Task: estimate the HSE06 result for rhombohedral Li<sub>3</sub>LuF<sub>6</sub> (lithium lutetium fluoride) (space group No. 146).
Answer: calculated minimum direct band gap 9.82 eV

Q: What does HSE06 give for tetragonal TlICl (space group No. 139)?
A: The calculated minimum direct band gap is 2.59 eV.